At the r2SCAN+rVV10 level, the (111) surface of brookite (Pbca) TiO2 (long lattice axis a, μ_H2O of -1.0 eV relative to the gas-phase molecule's energy at 0 K, lowest termination found) (remark: this method missed its lab check) shows a surface free energy of 0.93 J/m².